Simulation summary

## HZO in #7, interstitial H paired with an Al atom occupying a Hf lattice site (H_i–Al_Hf), polar orthorhombic phase, Hf and Zr in alternate (001) planes, charge -1, spin 1/2, about C1 symmetry, nucleus: Hf with 7 O at 2.06 to 2.34 Å, 3.28 Å from the atom with the most spin
r2SCAN on HSE06 geometries results
remark: hardly checked against measurements for such a metal; this charge is never the stable one; the isotropic part lacks core polarization
¹⁷⁷Hf Fermi contact hyperfine interaction: -16.7 MHz
axial part (A∥ − A_iso)/2 of the ¹⁷⁷Hf hyperfine tensor: 1.58 MHz

## monoclinic HfO2 in P21/c, Br on O's site, charge 0, spin 1/2, on the O site with 3 Hf at a mean 2.08 Å, about C1 symmetry, nucleus: Hf with 6 O at 2.08 to 2.24 Å and 1 Br at 2.49 Å, with the most spin
r2SCAN on HSE06 geometries results
remark: hardly checked against measurements for such a metal; the orbital term is left out, and may be large; the isotropic part lacks core polarization
¹⁷⁷Hf Fermi contact hyperfine interaction: -25.5 MHz
axial part (A∥ − A_iso)/2 of the ¹⁷⁷Hf hyperfine tensor: -5.45 MHz

## low quartz (silica), Hf atom occupying a Si lattice site paired with a Hf atom occupying a Si lattice site (HfSi–HfSi), charge +1, spin 1/2, about C1 symmetry, nucleus: Hf with 4 O at 1.90 to 2.08 Å, part of the defect, 2.08 Å from the atom with the most spin
DD-PBE0 on HSE06 geometries results
remark: the isotropic part lacks core polarization
¹⁷⁷Hf Fermi contact hyperfine interaction: -28.4 MHz
axial part (A∥ − A_iso)/2 of the ¹⁷⁷Hf hyperfine tensor: 4.09 MHz

## IGZO in #10, Zn-on-Ga antisite defect paired with a Hf atom occupying an In lattice site (ZnGa–HfIn), Ga and Zn ordered in rows, charge +1, spin 1/2, on the In site with 6 O at a mean 2.19 Å, about Cs symmetry, nucleus: Hf with 7 O at 2.08 to 2.33 Å, part of the defect, 6.18 Å from the atom with the most spin
PBEsol on HSE06 geometries results
remark: not a gapped ground state in this method; the isotropic part lacks core polarization
¹⁷⁷Hf Fermi contact hyperfine interaction: -0.79 MHz
axial part (A∥ − A_iso)/2 of the ¹⁷⁷Hf hyperfine tensor: 0.08 MHz

## HfSiO4 in I41/amd, Bi on Hf's site, charge 0, spin 1/2, about D2d symmetry, nucleus: Hf with 8 O at 2.10 to 2.29 Å, 3.65 Å from the atom with the most spin, mean of 4 alike
DD-PBE0 on HSE06 geometries results
remark: the isotropic part lacks core polarization
¹⁷⁷Hf Fermi contact hyperfine interaction: -4.38 MHz
axial part (A∥ − A_iso)/2 of the ¹⁷⁷Hf hyperfine tensor: -0.16 MHz